[DFT (LDA)] FeCl2F6 in R-3, #148, on the lattice of OsCl2F6 (remark: doubtful: the average over energy may be far from the value at the Fermi level itself, and can even change the other way): average DOS within approximately ±0.2 eV of the Fermi level = 0.588 states/eV per atom
[r2SCAN+rVV10] Co2BiO6 in P-31m, #162: average DOS within approximately ±0.2 eV of the Fermi level = 0.533 states/eV per atom, spin polarisation of the electronic states near the Fermi level = -73.16 %, maximum local spin moment = 0.444 μ_B
[DFT (LDA)] MgSi12, sheet (remark: doubtful): average DOS within approximately ±0.2 eV of the Fermi level = 0.366 states/eV per atom
[DFT-HSE06] SnTe2 in I4/mcm, #140, on the lattice of PbTe2: average DOS within approximately ±0.2 eV of the Fermi level = 0.043 states/eV per atom